We ran r²SCAN on Au on Si's site with added H near the interface of SiO2 on Si0.75Ge0.25(001) strained to Si (distance from interface 1 into the Si$_{0.75}$Ge$_{0.25}$: 3.6 Å) (remark: one site in one model; this method missed its lab check) and found that its Au–H interatomic distance, q = -1 is 1.632 angstrom, its harmonic Au-H stretching-mode wavenumber (q = -1) is 1862 1/cm, its Au-H stretch wavenumber with anharmonic correction, charge -1 is 1757 1/cm, its harmonic Au-D stretching-mode wavenumber in the -1 charge state is 1321 1/cm and its anharmonic Au-deuterium stretching vibrational frequency in the -1 charge state is 1268 1/cm.